compound & space group & case & functional & remark & result \\
\hline
zincite (zinc monoxide) & - & cobalt at the zinc position, in its lowest form at each charge & DFT-r2SCAN & not checked against measurements & isotropic elastic dipole in charge state 0 (positive for lattice expansion) 0.0 eV \\
CrB-type yttrium monosilicide & - & (001) top surface, current along [100], single crystal with fully diffuse surfaces & r2SCAN + a Boltzmann size-effect model & not checked against measurements; its bulk resistivity comes from a calculation that missed its lab check & resistivity at 295 K for a film thickness of 5 nm 165 μΩ cm; resistivity at 295 K for a film thickness of 10 nm 119 μΩ cm; resistivity at 295 K for a film thickness of 20 nm 95.5 μΩ cm \\
loss of one H atom from adsorbed Ru(CH$_2$CHCH$_2$) to the Ru(0001) surface, leaving Ru(CH$_2$CHCH)* and H* & - & - & r2SCAN+rVV10//rev-vdW-DF2 & this method puts whole depositions too far uphill & ΔE$_{rxn}$ (species adsorbed separately) -0.36 eV \\
InGaZnO$_4$ (amorphous, low density, 4.75 g/cm³) & - & H atom (neighbours In at 1.75 Å (which has 4 O), Zn at 1.76 Å (3 O); nearest O at 2.73 and 2.77 Å; H at 2.00 Å) at an O vacancy holding two H (charge 0; as two H on metals; the missing O was bonded to 1 In, 1 Ga and 1 Zn; nearest metals Ga at 2.0 Å, Zn at 2.2 Å, In at 2.2 Å, Ga at 3.0 Å and Zn at 3.7 Å) & HSE06 on r2SCAN geometries & such values missed their lab check, which had only other elements; a learned potential made the glass & ²H NMR quadrupolar coupling parameter C_Q 0.065 MHz; EFG tensor asymmetry 0.48 \\
gas-phase reaction TeF2 + NH3 → TeF(NH2) + HF & - & - & transition-state theory on CCSD(T)//PBE0-D3(BJ) & not checked against measurements; the barrier from the reactants' complex may be much higher & log10 of the pseudo-first-order rate constant in s⁻¹ at 100 Pa of co-reactant and 200 °C -5.0; log10 of the pseudo-first-order rate constant in s⁻¹ at 100 Pa of co-reactant and 300 °C -3.7; log10 of the pseudo-first-order rate constant in s⁻¹ at 100 Pa of co-reactant and 400 °C -2.8 \\
Br⁺ fragment ion production via e⁻ + ScOBr → ScO + Br⁺ + 2e⁻ in the gas phase & - & - & CCSD(T)//ωB97X-D3(BJ) & not checked against measurements; some of this molecule's thresholds have a large triples correction & thermochemical threshold at 0 K 15.81 eV \\
Zr-Hg compound ZrHg$_3$ & Pm$\bar{3}$m, #221 & r2SCAN structure & PBEsol + Boltzmann transport with a constant mean free path & the same calculation in r2SCAN missed its lab check; the lattice has imaginary phonons at 295 K in one or more functionals; the mean Hall coefficient's sign depends on the scattering that is assumed & ordinary Hall effect (OHE) coefficient at 295 K (weak field, negative for electrons) 2.06 ×10⁻¹⁰ m³/C \\
AlHCl$_2$_ads → AlHCl_ads + Cl_ads on aluminum-terminated theta-phase CuAl$_2$(001) & - & - & rev-vdW-DF2 & this method puts whole depositions too far uphill & ΔE$_{rxn}$ (species adsorbed separately) 0.06 eV \\
amorphous Al$_2$O$_3$ bearing 7.2 OH per nm², with adsorbed N$_2$O & - & coverage 0.90 per nm², intact & RPBE-D3//r2SCAN+rVV10 & not checked against measurements; one small patch, and a learned potential made the glass; the surface is metastable, as it has a lower form & adsorption energy E$_{ads}$ (negative = exothermic) -0.35 eV \\
[Fe(C$_3$H$_2$O$_4$)(H$_2$O)$_4$] in aqueous solution & - & octahedral, quintet, ligand bound by 2 carboxyl O; ligand, in any protonation state: malonate & ωB97M-V/SMD//B3LYP-D4 with no outer waters & - & IAO-derived charge on the iron atom 1.42 e; intrinsic atomic orbital charge on the malonate ligand -1.74 e; mean IAO partial charge on the H₂O ligands 0.08 e; IAO partial charge of the most positively charged hydrogen atom 0.432 e; unpaired spin population on the Fe atom 3.78 \\
diamond cubic Si & Fd-3m & As on Si's site next to interstitial F, charge +1, spin 1/2, about Cs symmetry, nucleus: F with 2 Si at 1.73 to 1.84 Å, part of the defect, 1.84 Å from the atom with the most spin & DFT-HSE06 & this charge is never the stable one; probably depends on the cell's size; rough, as it's sensitive to the k-mesh; in a test radical the isotropic part was over 25% off the all-electron value & principal fluorine-19 hyperfine coupling closest to zero 238 MHz; ¹⁹F principal hyperfine coupling constant (intermediate in magnitude) 239 MHz; largest-magnitude principal value of the ¹⁹F hyperfine tensor 258 MHz; core spin-polarization component of the ¹⁹F isotropic HFCC 2.26 MHz \\
vitreous AlN & - & one Ne atom & rev-vdW-DF2 on r2SCAN+rVV10 geometries & not checked against measurements; a learned potential made the glass; in some cells counted from a lower form of the glass & E$_{sol}$ (most stable site, vs. free gas, < 0 if bound, median of 5 cells) 1.21 eV \\
Mo(110) surface with a 1/2 ML (2×1) oxygen overlayer in threefold sites & - & C atom (in C6H16NSi; bonded to 3 H and C; one of 4 alike) of reacted SiH3(NiPr2) (split into C6H16NSi (on O) and H (on Mo)), coverage 0.89 per nm² & r2SCAN+rVV10 & other products may be lower & d(C–H) 1.09 Å; C–C bond length 1.53 Å; height above the topmost non-hydrogen atom of the adsorbate-free surface 4.4 Å \\
molybdenum arsenide Mo$_2$As$_3$ & C2/m, #12 & r2SCAN structure, axes b < c < a & PBEsol + Boltzmann transport with a constant mean free path & not checked against measurements & three-axis-averaged transverse orbital Δρ/ρ(0) at Bℓ = 100 T nm (ℓ the mean free path) 2.4 %; three-axis-averaged transverse orbital Δρ/ρ(0) at Bℓ = 1000 T nm (ℓ the mean free path) 73 %; orbital contribution to the longitudinal magnetoresistance at Bλ = 100 T nm, averaged over x, y and z 1.1 %; orbital contribution to the longitudinal magnetoresistance at Bλ = 1000 T nm, averaged over x, y and z 25 % \\
bare (111)-oriented rhodium surface & - & Cl atom (bonded to Si, and to Rh of the surface) of intact adsorbed SiCl2, coverage 1.01 per nm² & RPBE ΔSCF on r2SCAN+rVV10 geometries & its lab check passed, but had no case like this; at best metastable, as a reacted form is lower & Cl 2p3/2 binding energy (referenced to the Fermi level, calibrated to one measured line) 198.76 eV \\
gaseous OsH3 & - & name: osmium trihydride & PBE0-D3(BJ)//ωB97X-D3(BJ) & not checked against measurements & vertical IP 8.66 eV; adiabatic IE 8.42 eV; vertical electron affinity 0.75 eV \\